At the HISS level, near-interface V_S, amorphous HfO2 on 1L MoS2 (1.5 Å into the monolayer MoS2 from interface 1, total charge +1, reaction: H in the S vacancy → the vacancy + H on a nearby anion) (remark: one path at one site in one model; the products have a lower arrangement; not checked against measurements) shows an activation energy for the reverse reaction, E_a,r of 3.10 eV and a reaction energy of -1.52 eV.
At the RPBE//r2SCAN+rVV10 level, the reaction N-H* + Si2Cl6 → N-Si(SiCl3)Cl2* + HCl (first ligand exchange; SiCl3 = trichlorosilyl) on β-Si3N4(0001) with 6.0 NH2 and 6.0 NH per nm² (1.50 nm² cell) (remark: r2SCAN+rVV10 missed its lab check on barriers; other bonds change too) shows an E_a,rev (from adsorbed products) of 1.29 eV and an overall energy barrier including desorption (largest rise from any state to a later one) of 1.53 eV.
At the RPBE level, regular germanium-germanium bond near the interface of GeO2 on Ge(001) (1.1 Å into the Ge from interface 1, total charge 0, reaction: Ge-Ge + H2 → Ge-H + H-Ge) (remark: one path at one site in one model; not checked against measurements) shows an activation energy for the reverse reaction, E_a,r of 1.41 eV.
At the r2SCAN+rVV10 level, the reaction GaCl3(g) → GaCl2* + Cl* (dissociative adsorption; GaCl2 goes to the Ga atom and Cl to the As atom) at a threefold atom at the trench's edge and the dimer atom that it bears (bare Ga and bare As) on adsorbate-free GaAs(001)-β2(2×4) (2.55 nm² supercell) (remark: this method missed its lab check on barriers; one fragment hasn't reached its own site; other bonds change too) shows a backward reaction barrier of 0.07 eV.
According to RPBE, near-interface trivalent silicon (two Si back bonds, one O back bond), HfO2/SiO2 bilayer on Si(001) (0.6 Å into the Si from interface 1, the upper (001) face of Si against SiO2, total charge 0, reaction: Si-H → bare Si + H on a nearby anion) (remark: one path at one site in one model; the products have a lower arrangement; the same calculation in HSE06 missed its lab check) has an activation energy for the reverse reaction, E_a,r of 0.23 eV and a reaction energy of 2.82 eV.
At the HSE06-D3(BJ)//r2SCAN+rVV10 level, the etch step (*O)Si(CH3)3 + HF(g) + NH3(g) → *OH + NH3(g) + SiF(CH3)3(g) (HF breaking the last Si-O back bond, with NH3 as the proton's relay) on α-cristobalite SiO2(101) slab terminated by 4.9 single Si–OH groups per nm² of surface (cell area 1.63 nm²) (remark: r2SCAN+rVV10 missed its lab check on barriers; a higher saddle may lie on the way; a lower path may exist; other bonds change too; the saddle covers only a later part of the step; the saddle covers only part of the step) shows an E_a,rev (from adsorbed products) of 0.95 eV.
According to r2SCAN+rVV10, the etch step (*Ge)(*Si)SiCl2 + HCl(g) → (*Si)SiCl3 + *GeH (HCl breaking the Si-Ge back bond; once the site has reacted with 1 Cl2) on Cl-terminated Si0.5Ge0.5(100)-(2×1) surface with one Cl per dimer atom (1.22 nm² supercell) (remark: this method missed its lab check on barriers; a lower path may exist; includes the strain of a crowded layer; one random arrangement of the alloy; other bonds change too) has a backward reaction barrier of 1.15 eV.
According to r²SCAN, a Si dangling bond (backed by two Si and one Ge, a centre of the Pb family) near the interface of SiO2 on Si0.75Ge0.25(001) with the in-plane lattice parameter of the Si0.75Ge0.25 fixed to that of Si (0.9 Å into the Si0.75Ge0.25 from interface 1, total charge 0, reaction: Si-H + H2O → Si-OH + H2) (remark: one path at one site in one model; an end point may not be fully relaxed; not checked against measurements) has an activation energy for the reverse reaction, E_a,r of 1.81 eV.
At the HSE06 level, a dangling bond on an As atom bonded to one Al, one Ga and one In, near the interface of Al2O3 with As-terminated In0.5Ga0.5As(001) (1.1 Å into the In0.5Ga0.5As from interface 1, the upper As-terminated (001) face of In0.5Ga0.5As against Al2O3, total charge -1, reaction: As-H + H in a bond of the channel → bare As + H2) (remark: one path at one site in one model; the bonds that change differ from those named; the H2 is bound to the site; the end is hardly a minimum; not checked against measurements) shows an activation energy for the reverse reaction, E_a,r of 0.02 eV and a reaction energy of 1.13 eV.
At the HISS level, V_O near the a-HfO2/a-In3GaZn2O8 interface (0.0 Å into the amorphous HfO2 from interface 2, total charge +1, reaction: H in the O vacancy → the vacancy + H on a nearby anion) (remark: one path at one site in one model; the products have a lower arrangement; not checked against measurements) shows an activation energy for the reverse reaction, E_a,r of 0.16 eV.
At the HISS level, a Ge dangling bond (backed by two Ge and one Si) near the interface of SiO2 on relaxed Si0.25Ge0.75(001) (0.5 Å into the Si0.25Ge0.75 from interface 2, total charge 0, reaction: Ge-H → bare Ge + H in a nearby bond) (remark: one path at one site in one model; the products have a lower arrangement; the same calculation in HSE06 missed its lab check) shows an activation energy for the reverse reaction, E_a,r of 0.84 eV and a reaction energy of 1.83 eV.
At the r2SCAN+rVV10 level, a Si dangling bond (backed by three Si, a centre of the Pb family) near the interface of SiO2 on a Si(110) substrate (0.7 Å into the Si from interface 2, total charge 0, reaction: Si• + HF → Si-F + H) (remark: one path at one site in one model; the released atom ends up bonded, not free; an end point may not be fully relaxed; more than one step, with one saddle converged; not checked against measurements) shows an activation energy for the reverse reaction, E_a,r of 1.03 eV.
At the HSE06 level, non-defect O atom near the interface of a-InGaZnO4 with an a-SiO2 overlayer (4.3 Å into the amorphous InGaZnO4 from interface 2, total charge +1, reaction: O-H → H on another O, sought towards the channel's middle) (remark: one path at one site in one model; the products have a lower arrangement; not checked against measurements) shows an activation energy for the reverse reaction, E_a,r of 0.50 eV and a reaction energy of -0.12 eV.
At the r2SCAN+rVV10 level, the etch step (*Si)2SiF2 → the surface without it + SiF2(g) (SiF2 leaving; once the site has reacted with 1 F2) on Si(111) with one F bonded to every outermost Si atom (1.15 nm² supercell) (remark: this method missed its lab check on barriers; a lower path may exist; an adsorbed atom starts beneath the surface; other bonds change too) shows a reverse activation barrier relative to the adsorbed products of 0.06 eV and an overall barrier including desorption (largest rise from any state to a later one) of 2.76 eV.
According to HISS, a Si dangling bond (backed by three Si, a model of the Pb1 centre) near the interface of Si4O5N2 on a Si(001) substrate (1.0 Å into the Si from interface 2, total charge 0, reaction: Si-H + H2O → Si-OH + H2) (remark: one path at one site in one model; the bonds that change differ from those named; the products have a lower arrangement; not checked against measurements) has an activation energy for the reverse reaction, E_a,r of 1.31 eV and a reaction energy of 0.76 eV.
According to r²SCAN, an N vacancy close to the Si3N4/GaN interface for the two polar orientations of GaN (3.4 Å into the amorphous Si3N4 from interface 1, the Ga face, (0001), of GaN against Si3N4, total charge +2, reaction: H in the N vacancy → the vacancy + H on a nearby anion) (remark: one path at one site in one model; not checked against measurements) has an activation energy for the reverse reaction, E_a,r of 1.78 eV.
At the HISS level, an oxygen vacancy close to the interface between amorphous Al2O3 and (-201) β-Ga2O3 (6.0 Å into the β-Ga2O3 from interface 1, total charge 0, reaction: the O vacancy + H2 → 2 H on its cations) (remark: one path at one site in one model; the H2 is bound to the site; not checked against measurements) shows an activation energy for the reverse reaction, E_a,r of 2.13 eV.
According to HSE06, V_O near the a-HfO2/a-In2O3 interface (0.6 Å into the amorphous In2O3 from interface 1, total charge +1, reaction: H in the O vacancy → the vacancy + H on a nearby anion) (remark: one path at one site in one model; an end point may not be fully relaxed; the products have a lower arrangement; not checked against measurements) has an activation energy for the reverse reaction, E_a,r of 1.30 eV and a reaction energy of -0.13 eV.
At the HSE06-D3(BJ)//r2SCAN+rVV10 level, the reaction MoF6 → MoF5* + F* (dissociative adsorption) on bare (0001) surface of α-Al2O3 (1.37 nm² supercell) (remark: r2SCAN+rVV10 missed its lab check on barriers; a barrierless path may exist; a lower path may exist; other bonds change too; the path was followed in a higher electronic state; the saddle covers only part of the step; the saddle may be that of another motion) shows a backward reaction barrier of 3.73 eV.
At the HSE06 level, a near-interface Si dangling-bond defect (two Ge neighbors, one O neighbor) in HfO2/SiO2/strained Si0.75Ge0.25(001) (lattice-matched in plane to Si) (0.4 Å into the Si0.75Ge0.25 from interface 4, the lower (001) face of Si0.75Ge0.25 against SiO2, total charge 0, reaction: Si-H + NH3 → Si-NH2 + H2) (remark: one path at one site in one model; the products have a lower arrangement; not checked against measurements) shows an activation energy for the reverse reaction, E_a,r of 1.33 eV.
At the r²SCAN level, a non-defective O site near the a-Al2O3/In2O3(001) (bixbyite) interface (1.2 Å into the amorphous Al2O3 from interface 1, total charge +1, reaction: O-H → H on another O, sought towards the channel's middle) (remark: one path at one site in one model; the products have a lower arrangement; not checked against measurements) shows an activation energy for the reverse reaction, E_a,r of 0.11 eV and a reaction energy of 1.06 eV.
At the HSE06-D3(BJ)//r2SCAN+rVV10 level, the etch step *GaCl2 + *N + HF(g) + HF(g) → *GaCl2-F + *N-H + HF(g) (HF splitting its H-F bond over GaCl2 and N, with a second HF as the proton's relay) on GaN(0001), with three Cl for every four top Ga atoms (1.05 nm² supercell) (remark: not checked against measurements; a higher saddle may lie on the way; other bonds change too; the polar slab has an unscreened field; the product isn't quite the equation's; the saddle covers only a later part of the step; the saddle covers only part of the step) shows a reverse activation energy from an intermediate of 0.77 eV.
According to HSE06, an N dangling bond (backed by two Si) near the interface of Si3N4 on Si(001) (3.1 Å into the amorphous Si3N4 from interface 1, total charge 0, reaction: N• + H2 → N-H + H) (remark: one path at one site in one model; the products have a lower arrangement; not checked against measurements) has an activation energy for the reverse reaction, E_a,r of 0.63 eV.
According to HISS, an O vacancy near the interface of amorphous Al2O3 on amorphous InGaZnO4 (1.6 Å into the amorphous InGaZnO4 from interface 2, total charge +2, reaction: H in the O vacancy + H on a nearby anion → the vacancy + H2) (remark: one path at one site in one model; the products have a lower arrangement; not checked against measurements) has an activation energy for the reverse reaction, E_a,r of 0.31 eV.